Formula, Case, Theory, Remark, "Core-level C 1s binding-energy shift (relative to C bonded to H, O and C in gaseous butanal) [eV]"
"dried amorphous SiO2, with strained, exposed Si and 1.4 free OH per nm²", "C atom (bonded to H, O and C) of intact adsorbed butanal, coverage 0.69 per nm²", HSE06 ΔSCF on r2SCAN+rVV10 geometries, "not checked against measurements; one small patch, and a learned potential made the glass; the surface is metastable, as it has a lower form; at best metastable, as a reacted form is lower; less sure, as electrons probably drifted into a level that the hole pulls down", 1.25